crystal & symmetry & system & functional & mean lattice thermal conductivity with one isotope of each element at 300 K by the Boltzmann equation in a learned potential [W/(m K)] & mean width of the phonons, as a share of their frequency, at 300 K by the Boltzmann equation in a learned potential [%] & share of the lattice thermal conductivity that is tunnelling between modes at 300 K by the Boltzmann equation in a learned potential [%] & share of the heat-carrying phonons' scattering that is by four-phonon collisions at 300 K by the Boltzmann equation in a learned potential [%] & free path beyond which half of the heat is carried at 300 K by the Boltzmann equation in a learned potential [nm] \\
\hline
Ga$_{2}$GeSe & I$\bar{4}$2d, tetragonal & temperature: 300 & Boltzmann equation in PET-MAD, on a structure that the potential relaxed and DFT didn't & 9.06 & 1.39 & 1.90 & 11.3 & 88.9 \\